Simulation summary

a free-standing (001) film of 6 cation layers cut from tetragonal (P42/nmc) ZrO2, indexed on a 3.6 × 3.6 × 5.2 Å cell, with 3 H2O taken up on each face per 26 Å² cell; r²SCAN on r²SCAN+rVV10 geometries (remark: not checked against measurements); E(parent bulk) − E(monoclinic P21/c bulk) 79.8 meV per cation